Simulation summary

HSE06-D3(BJ)//r2SCAN+rVV10 with a ωB97M-V cluster correction predicts that the reaction Si-H* + Al(acac)3 → Si-Al(acac)2* + Hacac (ligand exchange on a hydrogen-ended surface) on Si(100)-2×1 fully terminated by H–Si–Si–H dimers (in-plane supercell area of 1.18 nm²) (remark: not checked against measurements; crowded by its periodic images; includes a rearrangement after desorption) has an overall barrier for reaction and desorption, taken as the largest uphill energy difference from any earlier to any later state of 2.36 eV.
optB86b-vdW on r2SCAN geometries gives Hf diffusion by exchange with a vacancy in intermetallic OsAl (space group Pm-3m, no. 221) (replacing aluminum, with an aluminum-site vacancy as its partner) (remark: not checked against measurements; in the lowest pair an atom of Os has filled the Al vacancy and left its own site empty) a solute–vacancy binding energy (positive = attractive) of 0.16 eV.
r2SCAN with HSE06 band edges gives a Ca_Nb center in ferroelectric LiNbO3 (space group R3c, no. 161) (each chemical potential set to the energy per atom of the pure element) (remark: not checked against measurements) a formation energy with the Fermi level at midgap of 4.35 eV and a preferred defect charge q with the electron chemical potential at mid-gap of -3 e.
r2SCAN gives a Si dangling bond (backed by three Si, a centre of the Pb family) with added OH near the interface of Si2N2O/Si(001) (0.9 Å deep in Si, measured from interface 1) (remark: one site in one model; its depth differs with its charge; this method missed its lab check) a d(O-H), q = 0 of 0.966 Å, a harmonic O-H stretch wavenumber, charge state 0 of 3718 cm^-1, an anharmonic O–H stretching frequency, charge state 0 of 3530 cm^-1, a harmonic vibrational frequency of the O-D stretch, charge 0 of 2707 cm^-1 and an anharmonic fundamental O–²H stretch wavenumber, charge state 0 of 2607 cm^-1.
RPBE//rev-vdW-DF2 gives the bond scission of adsorbed CHOH that gives HCO* and H* on rhodium (100) (remark: not checked against measurements) a reaction energy relative to isolated adsorbed species, without coadsorbate interactions of -0.46 eV.
r2SCAN predicts that P-4m2 GaAlAs2 with 3.4×10²⁰ Cd atoms/cm³ occupying 3.12% of the Al positions (ordered alloy phase, periodic dopants in the neutral charge state, undoped r2SCAN lattice vectors, spin-orbit effects omitted) (remark: the same calculation in HSE06 missed its lab check) has a calculated Δ(EC − EV) on doping for the host-like band edges of -0.077 eV.
ωB97X-D3(BJ) gives the gas-phase reaction CoCp(CO)2 + C6H5OH → Co(OC6H5)(CO)2 + CpH (second reactant: a molecular model of a phenolic hydroxyl; surface modeled: an oxidised carbon mask, or a resist) (remark: a ground state's spin is unsure) a reaction entropy change ΔS at 298 K and a pressure of 1 bar of 38.7 J/(mol K).
ωB97X-D3(BJ) predicts that the metathesis reaction ReF6 + AlI3 → ReF5I + AlFI2 in the gas phase has a reaction entropy change ΔS at 298 K and a pressure of 1 bar of 17.1 J/(mol K) and a reaction zero-point energy change ΔE_ZPE of 2.0 kJ/mol.
PBEsol (partly with r2SCAN force constants) + T-matrix and Boltzmann transport gives Mo on In's site in wurtzite InN (space group P63mc) (charge +3, no free-carrier scattering, 1e20 defects/cm³, averaged over directions) (remark: the same calculation in r2SCAN missed its lab check on dopants that give free carriers; the defect's scattering is probably a little low; the change in the bonds probably reaches beyond the atoms calculated; from a small supercell, whose images affect the defect strongly; the host's gap nearly or wholly closes in this functional) a κ_lat at 300 K with boundary scattering (L = 20 nm) of 8.33 W/(m K), a κ_lat at 300 K with boundary scattering (L = 100 nm) of 16.7 W/(m K) and a κ_lat at 300 K with boundary scattering (L = 1000 nm) of 30.8 W/(m K).
r2SCAN+rVV10 gives the reaction Si-H + HBr → Si-Br + H2 of one molecule with one Si-H bond in hydrogenated amorphous silicon (a-Si:H) containing 10% hydrogen (H12Si108 supercell) (at one 1.5 Å bond picked for a low product, with the attacked Si bonded to 1 H and 3 Si, and the leaving H to 1 Si, in the product) (remark: a learned potential made the glass) a Bader effective charge of the Si being attacked of 0.44 e and a partial charge (Bader) on the molecule's Br of -0.67 e.
optB88-vdW//rev-vdW-DF2 gives the surface reaction NH3* → NH2* + H* on the (110) face of molybdenum with 1.1 preadsorbed C6H5CH3 per nm² (in-plane cell area 1.75 nm²) (remark: the same calculation in rev-vdW-DF2 missed its lab check on clean surfaces' barriers; the clean surface's cell may differ in width) a change in apparent activation energy relative to the clean surface, both measured from the gas phase of 0.08 eV.
DD-r2SCAN predicts that a Sn_Zn center in zinc oxide ZnO (net spin moment: 0 μB for charge +2, 1 μB for charge +1) (remark: such barriers missed their lab check, and real ones can be far lower) has a classical activation energy for hole capture at charge +1, from the CC diagram of 1.19 eV.
r2SCAN ΔSCF predicts that an O atom (neighbours Ga at 1.82 Å (which has 4 O), In at 2.17 Å (6 O), Ga at 2.24 Å (5 O); 3.92 Å from the defect) at an O vacancy (charge +2; the missing O was bonded to 2 Ga and 1 Zn; nearest metals Ga at 2.2 Å, Zn at 2.5 Å, Ga at 2.9 Å, Ga at 3.0 Å and Ga at 3.2 Å) in amorphous phase of In-Ga-Zn-O with 1:4:1 cation stoichiometry (remark: not checked against measurements; a learned potential made the glass; includes a lasting rearrangement of the glass; without the cell's charged background, about 0.2 eV higher per unit of positive charge) has an O 1s core-level binding energy shift relative to the O average in the defect-free film of -0.54 eV.
rev-vdW-DF2 gives an ordered monolayer of the carboxylic acid C13H26O2 (R-COOH → RCOO* + ½ H2, R = dodecyl) on pristine (110) face of RuAl (grafting density 5.32 molecules/nm², 2 per simulation cell) (remark: this kind of calculation missed its lab check; r2SCAN+rVV10's magnetism here may be an artefact; such changes were mostly too negative) a change in work function after coating (Δφ) of -1.43 eV.
r2SCAN+rVV10 predicts that the reaction N2H4(g) → NH2* + NH2* (dissociative adsorption; NH2 goes to the Al adatom and NH2 to the N rest atom) at an adatom and the nearest rest atom (bare Al and bare N) on 2×2 Al adatom structure of clean AlN(000-1) (A = 1.00 nm² per surface cell) (remark: this method missed its lab check on barriers) has an Ea from the adsorbed state of 1.25 eV, a transition-state energy relative to the separated reactants of -0.99 eV and an activation energy for the back reaction of 2.26 eV.
RPBE on r2SCAN geometries gives Ca diffusion by exchange with a vacancy in molybdenum nitride MoN (space group Pnma, no. 62) (substituting for Mo, with an Mo vacancy partner, cell setting b < c < a) (remark: not checked against measurements; the perfect host can distort, which makes this less sure; a structure wasn't relaxed in its final electronic state; activation energies built on it missed their lab check) a diffusion barrier along [010] of 3.09 eV, an upper bound on the migration barrier within the (100) plane of 3.19 eV, an upper bound on the migration barrier for three-dimensional diffusion of 3.44 eV and an energy of the highest solute–vacancy exchange transition state above the lowest-energy solute–vacancy pair of 0.64 eV.
r2SCAN predicts that a N_O center in hexagonal La2O3 (space group P-3m1, no. 164) (net spin moment: 1 μB for charge +2, 0 μB for charge +1) (remark: one charge is never the lowest (negative U); such energies were too low in their lab check) has a vertical emission energy for radiative capture of an electron by the defect in charge state +2 of 1.76 eV and a vertical photoionization energy for electron emission from charge state +1 of 4.09 eV.
r2SCAN gives tetragonal MoSi2(110) ∥ 3C-SiC(111) (Si-terminated) coincidence interface with B on an Si site (area per solute 0.71 nm², supercell with 4:9 surface cells, rotation angle 0.1°, in-plane strains in SiC of -2% and -2.3%) (remark: not checked against measurements; an idealized interface, with no sites tried inside the SiC) an E_seg,FS (substitutional site in bulk MoSi2, solute on the MoSi2 fracture surface, negative if favourable) of -0.36 eV.
HSE06 ΔSCF on r2SCAN geometries predicts that Mg on Ga's site next to a vacancy of Ga in zinc-blende GaP (space group F-43m) (charge -2, atom: Mg with 4 P at 2.47 to 2.69 Å, part of the defect) (remark: such values missed their lab check, which had only other elements; one k-point can split like atoms by about 0.3 eV; the frozen core may make Mg's shifts 10 to 20% too large) has a Mg 2p XPS chemical shift vs. Mg on the Ga site (q = -1) of 0.69 eV.
PBEsol on rescaled r2SCAN geometries gives the V_Si–I complex in ruthenium silicide RuSi (space group Pm-3m, no. 221) (8 Ru and 6 Si around the I atom, energy to form the vacancy counted, I2 gas as the I source, removed Si placed in a pure Si reservoir) (remark: not checked against measurements) a solution energy E_sol excluding zero-point energy of 5.65 eV and a solution energy E_sol with r²SCAN ZPE of 5.68 eV.
TASK gives Zn-on-Si substitutional defect near the amorphous SiO2/amorphous InGaZnO4 heterointerface (d = 0.8 Å from interface 2 into a-SiO2, local coordination 4 × O) (remark: one site in one model; shallow levels aren't counted; includes a wider rearrangement of the stack) a thermodynamically stable charge state with EF at the valence band maximum of amorphous InGaZnO4 of 0.00 e and a stable charge state with the Fermi level at the conduction band minimum of a-InGaZnO4 of -2 e.
RPBE predicts that grain-boundary diffusion of Ti along the (11-24)[1-100] symmetric tilt boundary of hcp Ru (remark: the same calculation in r2SCAN missed its lab check) has a diffusion activation energy along [1-100], including any defect formation of 2.74 eV, a diffusion activation energy along [22-4-3], including any defect formation of 2.59 eV, a change in diffusion activation energy from bulk to boundary (direction of lowest activation energy) of -2.13 eV and a segregation-corrected activation energy difference, Qgb + E_seg − Q_bulk (easiest direction) of -2.51 eV.
HSE06 on r2SCAN geometries gives an O atom (bonded to 3 In; 3.35 Å from the defect) at interstitial H (charge +1; as a hydroxyl; nearest metals Zn at 2.3 Å, In at 2.6 Å, In at 2.7 Å, In at 2.8 Å and In at 3.0 Å) in amorphous indium-zinc oxide (2:1 In:Zn) (remark: such values missed their lab check; a learned potential made the glass) a ¹⁷O quadrupolar coupling constant C_Q of 3.65 MHz.
HSE06 on r2SCAN geometries gives an O atom (bonded to 1 Ga and 3 Zn; 3.87 Å from the defect) at an O vacancy holding one H (charge +1; as H on metal; the missing O was bonded to 1 Ga and 3 Zn; nearest metals Zn at 1.9 Å, Ga at 2.0 Å, Zn at 2.0 Å, Zn at 2.4 Å and Zn at 3.1 Å) in amorphous gallium-zinc oxide (1:5 Ga:Zn) (remark: such values missed their lab check; a learned potential made the glass) a ¹⁷O quadrupolar coupling constant C_Q of 2.92 MHz.
r2SCAN+rVV10 on rescaled r2SCAN geometries gives Cl diffusing interstitially in intermetallic Ni2Al3 (space group P-3m1, no. 164) (remark: not checked against measurements; the lowest interstitial has a host atom off its site, which may take a high barrier to reach; in the undisturbed crystal it would dissolve less, bind to vacancies much more strongly and perhaps move faster; the barrier for three-dimensional diffusion is at rougher settings; one hop wasn't confirmed by a DFT saddle, so a barrier may be higher; reaching this path from the most stable site may cost more) a migration barrier for 3D diffusion without ZPE correction of 3.32 eV and a migration energy Em for three-dimensional diffusion including r2SCAN ZPE of 3.30 eV.
ωB97X-D3(BJ) gives the transition state of the gas-phase abstraction Ti(N(CH3)2)2Cl2 + NH2 → Ti(CH3NCH2)(N(CH3)2)Cl2 + NH3 (via the spin-doublet route) a C-H distance (breaking bond) of 1.23 Å, a Mayer bond order (MBO) of the C–H bond being broken of 0.67, a forming N–H bond length of 1.43 Å and a Mayer bond order of the incipient N···H bond of 0.33.
ωB97X-D3(BJ) predicts that an intermediate of the gas-phase ligand exchange Pt(MeCp)(CH3)3 + Al(C2H5)3 → Pt(C2H5)(MeCp)(CH3)2 + Al(C2H5)2(CH3) (spin multiplicity 1, containing both the breaking and the forming bonds) has an entropy minus the summed entropies of the isolated reactants, all at 1 bar and 298 K of -234.0 J/(mol K), a length of the additional Pt-Al bond between the two reactants of 2.53 Å, a Mayer bond index of the additional Pt–Al bond joining the two reactants of 0.29, a length of the additional H-Al bond between the two reactants of 1.98 Å, a Mayer bond index of the additional H–Al bond joining the two reactants of 0.17 and a sum of Hirshfeld charges on the atoms of the first reactant of 0.12 e.
ωB97M-V//ωB97X-D3(BJ) predicts that the gas-phase adduct of Nb(NH2)F4 with NH3 preceding protonolysis to Nb(NH2)2F3 and HF (S = 0) (remark: not checked against measurements) has a ΔH(298 K) relative to separated reactants of -87.4 kJ/mol.
r2SCAN gives ZrN (space group Fm-3m) (in uniaxial strain normal to (100), lateral lattice held) (remark: past the first instability in r2SCAN) a true stress σ at a tensile strain of 12% of 32.6 GPa, a true stress σ at a tensile strain of 15% of 32.7 GPa and a true stress σ at a tensile strain of 18% of 31.5 GPa.
r2SCAN ΔSCF gives a Ga atom (neighbours O at 1.83, 1.83, 1.85 and 1.95 Å; nearest metal Ga at 2.95 Å; 2.27 Å from the defect) at interstitial H (charge +1; as a hydroxyl; nearest metals Ga at 2.3 Å, Zn at 2.4 Å, Zn at 2.5 Å, Zn at 2.7 Å and Ga at 2.9 Å) in amorphous phase of In-Ga-Zn-O with 1:3:2 cation stoichiometry (remark: not checked against measurements; a learned potential made the glass; includes a lasting rearrangement of the glass; without the cell's charged background, about 0.2 eV higher per unit of positive charge) a Ga 2p core-level binding energy shift relative to the Ga average in the defect-free film of 0.59 eV.
r2SCAN+rVV10 gives a Zn_Al center in Al4Sb3As (space group P-43m, no. 215) (alloy with an ordered atomic arrangement) a zinc Bader net charge at a total defect charge of 0 of 0.40 e and a zinc Bader net charge at a total defect charge of -1 of 0.41 e.
r2SCAN gives heavily doped ZnSe (F-43m) with 3.12% substitution of Zn by Cu ([Cu] = 6.9×10²⁰ cm⁻³) (neutral dopants in a periodic supercell, undoped r2SCAN lattice parameters, without SOC) (remark: not checked against measurements; its carriers are neither clearly free nor bound; the valence band edge is ill-defined) a ΔE_VBM (doped − undoped, lowest sublevel, minority spin) of -0.315 eV, a spectral weight of the lowest VBM-derived level (minority spin) of 30 %, a minority-spin VB edge shift (doped − undoped), second-lowest split level of 0.244 eV and a share of the valence-band-edge spectral weight in its second-lowest split component (minority spin) of 69 %.